Crystal; Symmetry; Case; experiment; Theory; Remark; Result
trirutile Cr2WO6; -; -; -; DFT-r2SCAN; -; "overpotential for water oxidation to O₂ 0.76 V; ΔG(OH* → O*) 1.06 eV; Gibbs free energy of OH adsorption 0.78 eV; absolute deviation of ΔG_O − ΔG_OH from 1.6 eV 0.54 eV"
KSr2Nb3Ru8Sn5; P4/mmm; -; -; DFT-r2SCAN; -; "shear elastic modulus 28 GPa; elastic modulus (E) 71 GPa"
MgCdSe2 (magnesium cadmium selenide); P-4m2; -; -; DFT-r2SCAN; -; volume 27.4 Å^3/atom
Fe2CoSn intermetallic; Cmcm; -; -; DFT-r2SCAN; -; "site magnetic moment (max.) 2.88 μB; saturation magnetisation μ_0M_s 1.53 T; abs(P(EF)) 29 %; energy of the lowest non-ferromagnetic order relative to the ferromagnetic state 37 meV per magnetic atom"
KCuSc2S4 (potassium copper scandium sulfide); Cmcm; -; -; DFT-HSE06; -; calculated band-gap energy 1.66 eV
MnN (manganese nitride); P4; -; -; DFT-r2SCAN; -; volume 9.3 Å^3/atom
Hf6Pd16Ga7; Fm-3m; (110) surface; -; DFT-r2SCAN; -; surface energy γ 1.54 J/m^2
NaCu6Rh9O18 (sodium copper rhodium oxide); P31m; -; -; DFT-r2SCAN; -; "mass density 6.47 g/cc; signed distance to the hull of all other phases (positive above) 31 meV/atom; energy of cohesion 4.53 eV per atom; total DOS at the Fermi energy 0.31 per eV per atom"
RbBa2Sr2Ca2H5S4; Ccce; -; -; DD-RSH-CAM with spin-orbit coupling; -; calculated DD-RSH-CAM minimum direct gap minus fundamental gap 0.00 eV
Ni3Ga3Ge2 (nickel gallium germanide); R3m; -; -; DFT-r2SCAN; -; net magnetization 0.00 μB per atom
LiNbF6 (lithium niobium fluoride); P-31c; -; -; optB86b-vdW; -; net magnetization 0.00 μB per atom
MgB2C2; Pnnm; -; -; DFT-HSE06; -; calculated band-gap energy 2.24 eV
Ga3AlSb4 (gallium aluminum antimonide); P-43m; Zn substituting for Ga (ZnGa); -; a hydrogen-like model (on r²SCAN+rVV10's band mass); a hydrogen-like estimate; "deepest defect level measured from the nearest band edge 0.02 eV; zinc acceptor depth relative to the valence band edge 0.02 eV"
K2La3Ge3 (potassium lanthanum germanide); P63/mcm; -; -; r²SCAN+rVV10; -; ΔEf -0.53 eV per atom
In3GaO6; R-3; (12-32) surface; -; DFT-r2SCAN; -; surface energy γ 1.40 J/m^2
orthorhombic ZnGeN2; Pna21; -; band gap = 3.3 eV (orthorhombic, direct), band gap = 3.4 eV (vapor-liquid-solid grown, photoluminescence); DFT-HSE06; -; "calculated lowest direct bandgap 3.30 eV; calculated fundamental gap including spin–orbit effects 3.30 eV"